First-principles data

We ran GGA-PBEsol on an ordered alloy formed by replacing 1 out of every 6 Al atoms with Y in AlN (aluminium nitride) [#186] (wurtzite-type, modeled with an uncharged Al₅YN₆ cell in space group P31m) and found that its mean lattice constant a (of the host's cell) is 3.235 Å and its mean lattice constant c (of the host's cell) is 5.057 Å.